{"formula": "monoclinic HfO₂", "case": "Fe at an interstitial site, charge -1, spin 1/2, about C1 symmetry, nucleus: O with 1 Fe at 2.02 Å and 3 Hf at 2.11 to 2.15 Å, 2.02 Å from the atom with the most spin", "xc": "r2SCAN on HSE06 geometries", "remark": "in a test radical the isotropic part was over 25% off the all-electron value", "a_iso(¹⁷O) [MHz]": -12.0, "¹⁷O anisotropic hfi parameter (A∥ − a)/2 [MHz]": -2.42}
{"formula": "alpha-quartz O₂Si", "case": "O vacancy paired with Sn incorporated on the Si sublattice, charge -1, spin 1/2, about C1 symmetry, nucleus: O with 2 Si at 1.61 to 1.63 Å, 3.76 Å from the atom with the most spin", "xc": "HSE06", "a_iso(¹⁷O) [MHz]": -54.6, "¹⁷O anisotropic hfi parameter (A∥ − a)/2 [MHz]": -8.69, "e²qQ/h for ¹⁷O [MHz]": -4.76, "asymmetry parameter η": 0.38, "atomic spin population (Voronoi partitioning) [electrons]": 0.056, "s-projected spin magnetization within the atom's PAW sphere [electrons]": 0.006}